LiNi₄Sb (C2/m, no. 12) / DFT (r2SCAN) (remark: without LO-TO splitting) / highest optical phonon frequency at Γ: 497 cm-1
CrTa₃VW (Imm2, no. 44) / rVV10 / density of states N(E) averaged over approximately EF ± 0.4 eV: 1.067 states/eV per atom
F₆ScY (Fm-3m, no. 225) / r2SCAN+D3(BJ)-ATM (remark: doubtful) / conduction-band effective mass: 2.09 m0
Al₃GaN₃Sb (P3m1, no. 156) / LDA (VWN) / density of states N(E) averaged over approximately EF ± 0.2 eV: 0.145 states/eV per atom
As₂HgNa₂Rb₂ (R-3m, no. 166), using the K₂Na₂HgAs₂ cell parameters / PBEsol+SOC / softest optical mode frequency at q = 0 (negative if unstable): 22.83 cm-1
AuPd₂Zr (I4/mmm, no. 139) / DFT (PBEsol) / (ρλ)_avg over directions: 15.51 10⁻¹⁶ Ω m² / ab-plane ρ × λ: 15.23 10⁻¹⁶ Ω m² / product of resistivity and electron mean free path along the c direction: 16.10 10⁻¹⁶ Ω m² / isotropic Poisson ratio (VRH): 0.321 / polycrystalline longitudinal sound velocity: 4.781 km/s / aggregate shear-wave velocity VS: 2.454 km/s
InO₆ScZn₃ (R3m, no. 160) / rev-vdW-DF2 / formation energy from the elements: -2.06 eV/atom
V2SiO5 (I41/amd), -4.5% uniaxial strain along [001] / DFT (PBEsol) / magnetic moment per atom: 0.44 μB per atom